Computed values

B2GP-PLYP-D3(BJ)//ωB97X-D3(BJ) predicts that the gas-phase dissociation MgCpCl → MgCl + Cp (remark: not checked against measurements) has a bond dissociation energy at 0 K of 3.59 eV. r2SCAN+rVV10 predicts that the ligand transfer O* + Hacnac → O-H* + acnac* (acnac = 4-iminopent-2-en-2-olate), which hands acnac to a top Sn atom (originally bonded to 5 O) on (110) face of rutile SnO2 without adsorbates (1.29 nm² supercell) (remark: not checked against measurements; sensitive to the slab's thickness) has an activation barrier (from the adsorbed state) of 0.28 eV, a transition-state energy (relative to the separated reactants) of -2.50 eV and a reverse barrier of 0.53 eV. LAK on r2SCAN geometries gives an O atom (of a hydroxyl; neighbours Zn at 2.01 Å (which has 4 O), Zn at 2.04 Å (4 O), Zn at 2.24 Å (5 O); H at 0.987 Å; 0.99 Å from the defect) at interstitial H (charge -1; as a hydroxyl; nearest metals Zn at 2.3 Å, Zn at 2.3 Å, Ga at 2.4 Å, Zn at 2.4 Å and Zn at 2.6 Å) in amorphous gallium zinc oxide with an atomic Ga:Zn ratio of 1:5 (remark: such values missed their lab check; a learned potential made the glass; it may ionize in a larger cell; metals trap two of the electrons, and in HSE06 such forms are almost never as stable as charge +1) a quadrupole coupling C_Q of ¹⁷O of -4.83 MHz and a field-gradient asymmetry η of 0.75. LAK on r2SCAN geometries predicts that an O atom (bonded to 2 Ga and 1 Zn; 3.08 Å from the defect) at an O vacancy holding two H (charge 0; as two H on metals; the missing O was bonded to 3 Ga; nearest metals Ga at 1.7 Å, Ga at 1.9 Å, Ga at 2.1 Å, Zn at 2.9 Å and Ga at 3.0 Å) in amorphous Ga-Zn oxide (Ga:Zn = 5:1) (remark: such values missed their lab check; a learned potential made the glass) has a quadrupole coupling C_Q of ¹⁷O of 5.24 MHz. ωB97X-D3(BJ) gives the reactant complex (RC) for the ligand-exchange reaction ScHCl2 + AlH3 → ScH2Cl + AlH2Cl in the gas phase (multiplicity = 1) a Al-Cl distance (bond that the reaction forms) of 4.39 Å and a Al-Cl Mayer bond order (bond that the reaction forms) of 0.00. DFT (r2SCAN) predicts that a Zn atom (bonded to 4 O; 2.49 Å from the defect) at interstitial H (charge -1; as a hydroxyl; nearest metals Zn at 2.3 Å, Zn at 2.5 Å, Zn at 2.5 Å, Zn at 2.5 Å and In at 2.8 Å) in amorphous indium zinc oxide with an atomic In:Zn ratio of 1:5 (remark: not checked against measurements; a learned potential made the glass; it may ionize in a larger cell; metals trap two of the electrons, and in HSE06 such forms are almost never as stable as charge +1; includes a lasting rearrangement of the glass; without the cell's charged background, about 0.2 eV higher per unit of positive charge; with the core hole its sign may differ) has an initial-state Zn 1s binding-energy shift (relative to its element's mean in the defect-free film) of 0.07 eV and an initial-state Zn 1s binding-energy shift (relative to the same atom without the defect) of -0.16 eV. TASK predicts that C_O point defect close to the interface of amorphous HfO2 on amorphous InGaZn4O7 (depth in a-InGaZn4O7 = 3.7 Å, relative to interface 1) (remark: one site in one model; a metastable level in HSE06; the glass itself may hold the carrier; a nearby site is lower; a lower state of another sort isn't counted; includes a wider rearrangement of the stack; the same calculation in HSE06 missed its lab check) has a transition level above valence band of amorphous InGaZn4O7 (+6/+5) of 1.58 eV. harmonic transition-state theory on RPBE//rev-vdW-DF2 predicts that the reaction Rh(CH2CHCHCH2)(Cp)* → Rh(CH2CHCHCH)(Cp)* + H* on Rh(111) (remark: an adsorbate's ring lies on the surface, and has nearly left its metal; DFT didn't follow the whole path) has a log10 of the forward rate constant in s⁻¹ (200 °C) of 4.3, a log10 of the forward rate constant in s⁻¹ (300 °C) of 5.7 and a log10 of the forward rate constant in s⁻¹ (400 °C) of 6.7. HSE06 ΔSCF on r2SCAN+rVV10 geometries gives a Cl atom (in Cl3Ti; bonded to Ti) of the adsorbed product of the step TiCl3* → TiCl2* + Cl* (earlier: TiCl4 dissociates at its bond to Cl) on bare monoclinic HfO2(-111) (coverage 0.76 per nm²) (remark: not checked against measurements; the product may have lower forms) a core-level Cl 2p3/2 binding-energy shift (relative to Cl bonded to Ti in gaseous TiCl4) of -1.98 eV. r2SCAN+rVV10 gives the reaction In-O + HCl → In-Cl + H-O of one molecule with one In-O bond in amorphous In2O3 network (at one 2.02 Å In–O bond chosen for a low-energy product, with the attacked In bonded to 5 O and the leaving O bonded to 3 In at 91° and 119° to the bond, in the product) (remark: a learned potential made the glass; other bonds change too; the molecule falls apart with no barrier; the attacked bond doesn't fully break) a distance from the attacked In to the leaving O of 2.23 Å, a distance from the attacked In to the molecule's Cl of 2.78 Å, a distance from the molecule's Cl to the transferred H of 3.52 Å and a distance from the leaving O to the transferred H of 1.00 Å. CCSD(T)//ωB97X-D3(BJ) predicts that the gas-phase dissociative electron attachment e⁻ + SnMe2(iPr) → SnMe2⁻ + iPr (remark: not checked against measurements) has a thermochemical threshold energy at 0 K of 0.62 eV. r2SCAN+rVV10 gives an individual F atom on an uncovered InP(110) substrate a distance to the nearest In atom (at its lowest site) of 1.98 Å, a height above the clean surface's outermost atom (at its lowest site) of 1.18 Å, a Bader charge (at its lowest site) of -0.75 e and a magnitude of its Hirshfeld spin moment (at its lowest site) of 0.00 μB. r2SCAN on HSE06 geometries predicts that a gallium-for-zinc substitution neighboring a nitrogen-for-oxygen substitution in wurtzite ZnO (#186) (q = +1, S = 1/2, approximate Cs symmetry) has a net spin on all the Ga atoms of 0.00 electrons, a net spin on all the N atoms of 0.61 electrons, a net spin on all the O atoms of 0.27 electrons and a net spin on all the Zn atoms of 0.13 electrons. DFT (r2SCAN) predicts that an O dangling bond (backed by one Ge) with added H near the interface of GeO2 on Ge(111) (depth in a-GeO2 = 5.3 Å, relative to interface 2) (remark: one site in one model; a lower structure may be missing; not checked against measurements) has a binding energy (positive if bound) relative to a free H atom (Fermi level at the VBM of Ge) of 4.46 eV, a binding energy (positive if bound) relative to a free H atom (Fermi level at mid-gap of Ge) of 4.32 eV and a binding energy (positive if bound) relative to a free H atom (Fermi level at the CBM of Ge) of 4.19 eV. rev-vdW-DF2 predicts that the dissociation of adsorbed CH3CH2OH into CH3CH2O* and H* on Ru(0001) bearing 2.9 trimethylenemethane per nm² (1.02 nm² cell, tmm: trimethylenemethane) (remark: this method missed its lab check on clean surfaces' barriers; it binds differently on the clean surface) has an energy of the transition state less that on the clean surface, both relative to the gas of 0.53 eV. DFT (r2SCAN) gives an In atom (bonded to 5 O; 3.81 Å from the defect) at an O vacancy holding two H (charge +2; as one H on metal and a hydroxyl; the missing O was bonded to 2 In and 1 Ga; nearest metals Ga at 1.8 Å, In at 2.3 Å, In at 2.4 Å, Zn at 3.4 Å and Zn at 3.7 Å) in amorphous In-Ga-Zn oxide (In:Ga:Zn = 5:1:6) (remark: such values missed their lab check, which had only other elements; a learned potential made the glass) a quadrupole coupling C_Q of ¹¹⁵In of 323 MHz and a field-gradient asymmetry η of 0.36. r2SCAN on HSE06 geometries predicts that substitutional zinc neighboring interstitial nickel in diamond cubic Si (#227) (charge -1, spin 1/2, about Cs symmetry, nucleus: Si with 4 Si at 2.33 to 2.45 Å and 1 Ni at 2.34 Å, 2.34 Å from the atom with the most spin, mean of 2 alike) (remark: the isotropic part lacks core polarization) has an isotropic ²⁹Si hyperfine coupling a of 19.1 MHz and an axial ²⁹Si hyperfine coupling b (A∥ = a + 2b) of 1.15 MHz. r2SCAN on r2SCAN+rVV10 geometries gives a surface O atom (bonded to Ge, and to Sn of the adsorbate; level with the adsorbate-free surface's top heavy atom) beside the adsorbed product of the step O-H* + Sn(NMe2)4 → O-Sn(NMe2)3* + HNMe2 on Ge(100)-(2×1) with one OH and one H coadsorbed on each dimer in a non-alternating arrangement along the row (θ = 0.78 nm⁻²) (remark: the product may have lower forms) a Bader charge of O (ground state) of -1.25 e and a Bader charge of O (with the core hole, counting its charge) of -0.77 e. LAK ΔSCF on r2SCAN geometries predicts that an O atom (neighbours Zn at 2.00 Å (which has 4 O), Zn at 2.00 Å (4 O), Zn at 2.09 Å (4 O), In at 2.16 Å (5 O); 3.21 Å from the defect) at an O vacancy (charge 0; the missing O was bonded to 2 In and 2 Zn; nearest metals In at 1.5 Å, In at 2.0 Å, Zn at 2.5 Å, Zn at 2.9 Å and Zn at 3.0 Å) in amorphous indium zinc oxide with an atomic In:Zn ratio of 1:3 (remark: not checked against measurements; a learned potential made the glass; includes a lasting rearrangement of the glass) has a core-level O 1s binding-energy shift (relative to its element's mean in the defect-free film) of 0.83 eV. r2SCAN+rVV10//rev-vdW-DF2 predicts that CH2 adsorbed on Mo(110) precovered with 1.1 PhMe per nm² (1.75 nm² cell) (remark: the same calculation in rev-vdW-DF2 missed its lab check on clean surfaces) has a formation energy (against CH4(g) and H2(g)) of 0.19 eV. HISS predicts that interstitial hydrogen in cubic Y2O3 (total magnetic moment 0 μB for q = +1 and 1 μB for q = 0) (remark: one charge is never the lowest (negative U); the host also self-traps holes; such values missed their lab check) has a vertical emission energy if radiative (hole capture at charge 0) of 4.35 eV. rev-vdW-DF2 predicts that the band of the Si-O stretch of O bonded to Hf and Si (mixed with the Hf-O stretch of O bonded to Hf and Si; one mode per cell) at the reacting site before the step O-HfCl3* + MeOH → O-HfCl2(OMe)* + HCl (earlier: HfCl4 binds at O-H and loses Cl as HCl) on α-cristobalite SiO2(101) with 4.9 single silanols per nm² (1.6 nm² cell) (remark: not checked against measurements) has an infrared intensity (per cell, field normal to the surface) of 330 km/mol. hybrid DFT (HSE06) gives a sulfur-for-carbon substitution neighboring a vanadium-for-silicon substitution in 4H-SiC (4H polytype, charge 0, spin 3/2, on the quasi-cubic site of C and the quasi-cubic site of Si, about Cs symmetry, nucleus: Si with 4 C at 1.83 to 1.93 Å, 2.71 Å from the atom with the most spin, mean of 2 alike) (remark: the isotropic part lacks core polarization) an isotropic ²⁹Si hyperfine coupling a of -8.31 MHz and an axial ²⁹Si hyperfine coupling b (A∥ = a + 2b) of -0.42 MHz. rev-vdW-DF2 predicts that Zr_Mo–H_ad defect pair in a free-standing trigonal-prismatic (2H) MoSe2 monolayer has a most stable charge with Fermi level in mid gap of -1 e. HSE06 on r2SCAN+rVV10 geometries gives Zn-doped layered hexagonal BeO (8.33% of cation sites, layers held flat) (zero pressure, one Be44Zn4O48 SQS) (remark: this method missed its lab check) a theoretical band gap (counting any defect levels) of 7.07 eV. r2SCAN with HSE06 band edges gives Re on Hf's site in HfZrO4 (P-1) (an ordered alloy) (remark: spin-orbit coupling matters here, and is left out; less sure for a partly filled d or f shell; the host's gap may be too narrow) a transition level above valence band (0/-1) of 4.46 eV, a transition level below conduction band (0/-1) of 0.92 eV, a transition level above valence band (-1/-3) of 4.81 eV and a transition level below conduction band (-1/-3) of 0.57 eV. ωB97M-V/SMD//B3LYP-D4 with 12 explicit outer waters predicts that the aqueous equilibrium [Sn(H2O)5]²⁺ + C2H8N2 ⇌ [Sn(C2H9N2)(OH)(H2O)2]²⁺ + 2 H2O (ligand, in any protonation state: ethylenediamine) (remark: this method missed its lab check; the method's mean absolute error on like measurements is 2.5 log units; a structure keeps a stray imaginary mode) has a log10 of the binding constant at 25 °C of 9.0 and a standard Gibbs energy of reaction at 25 °C of -51.4 kJ/mol. PBEsol on HSE06 geometries gives a platinum-for-zirconium substitution in monoclinic ZrO2 (#14) (charge +2, spin 1, about C1 symmetry, nucleus: Zr with 7 O at 2.06 to 2.26 Å, 4.33 Å from the atom with the most spin) (remark: hardly checked against measurements for such a metal; a lower, rearranged state exists; the isotropic part lacks core polarization) an axial ⁹¹Zr hyperfine coupling b (A∥ = a + 2b) of -0.84 MHz. DFT-PBEsol gives S diffusion along the coincidence interface of Cu(111) with C-terminated 3C-SiC(-1-1-1) (lattices matched 13:9 by surface cells, in-plane rotation 13.9°, SiC lattice strained to fit by -1.4% and -1.4%) (remark: the same calculation in r2SCAN missed its lab check; an idealized interface) an energy of the substitutional S above the most stable state of S there of 0.00 eV and an energy of the pair of substitutional S and a vacancy on Cu sites above the most stable state of S there of 0.60 eV. ωB97X-D3(BJ) gives the formation of NiCl2(CO)3 from Ni(CO)3 and Cl2 by gas-phase oxidative addition a Hirshfeld charge on the Ni in the first reactant of -0.04 e, a Cl-Cl distance (reacting bond in the second reactant) of 1.98 Å, a Cl-Cl Mayer bond order (reacting bond in the second reactant) of 1.10 and a Hirshfeld charge on the Cl at the reaction site in the second reactant of 0 e. optB88-vdW//rev-vdW-DF2 predicts that the reaction 2 Ni(Me-amd)2(g) + 3 SiH2I2(g) → Ni2Si(s) + 2 SiI3N(C(CH3)(NCH3))(CH3)(g) + 2 HMe-amd(g) + 2 H2(g) (HMe-amd: N,N'-dimethylacetamidine, Me-amd: N,N'-dimethylacetamidinate) (remark: this method missed its lab check, putting depositions too far uphill) has an electronic reaction energy of -5.54 eV, a reaction free energy with each gas at 1 bar (200 °C) of -5.58 eV, a reaction free energy with each gas at 1 bar (300 °C) of -5.64 eV and a reaction free energy with each gas at 1 bar (400 °C) of -5.70 eV. hybrid DFT (HSE06) gives Ti on La's site in hexagonal La2O3 (P-3m1) (charge +2, spin 1/2, about Cs symmetry, nucleus: La with 7 O at 2.33 to 2.76 Å, 2.76 Å from the atom with the most spin, mean of 2 alike) a net spin on the atom (in its Voronoi cell) of -0.004 electrons and a net d spin on the atom (in its PAW sphere) of -0.002 electrons.